{"formula": "amorphous InGaZnO4", "case": "Ga atom (neighbours O at 1.83, 1.83, 1.97 and 2.23 Å; H at 1.70 Å; nearest metal In at 2.94 Å; 1.7 Å from the defect) at an O vacancy holding one H (charge +1; as H on metal; the missing O was bonded to 2 In and 1 Ga; nearest metals Ga at 1.9 Å, In at 2.1 Å, In at 2.7 Å, In at 3.5 Å and In at 3.6 Å)", "xc": "r²SCAN ΔSCF", "remark": "not checked against measurements; a learned potential made the glass; without the cell's charged background, about 0.2 eV higher per unit of positive charge", "core-level Ga 2p binding-energy shift (relative to its element's mean in the defect-free film) [eV]": 0.18}